Calculated properties

We ran WC on monoclinic Al6TiW in C2/m, No. 12 (remark: doubtful: it includes the strain energy of another functional's geometry) and found that its formation energy is -0.29 eV per atom.
When orthorhombic F7Li2MgNi in Imma, No. 74 is calculated with PBE+U, the volume is 11.5 Å³ per atom.
When rhombohedral Co3GeRuSi3 in R3, No. 146 is calculated with DFT (LDA), the density of states within about 0.2 eV of the Fermi level is 0.713 states/eV per atom, the spin polarisation near the Fermi level is -18.61 % and the largest spin moment on one atom is 0.181 μB.
We ran DFT-r2SCAN on TaCoAl in Cmmm (at 4.5 GPa) and found that its volume is 13.7 Å³ per atom.
We ran DFT-PBE on tetragonal O6Pb2TiZr in P4/mmm, No. 123 (started as P4/mmm) (remark: without LO-TO splitting) and found that its highest zone-center phonon frequency is 762 cm⁻¹.
When rhombohedral As2In8P5Sb in R3m, No. 160 is calculated with PET-OMat-S (machine-learned potential), the formation energy is -0.19 eV per atom.
We ran DFT (LDA) on orthorhombic B2C2InMg in Pmm2, No. 25 and found that its formation energy is 0.34 eV per atom.
We ran GFN1-xTB (tight binding) on Ga8P5As3 in Pm (+1.5% biaxial strain in the (100) plane) and found that its volume is 23.5 Å³ per atom.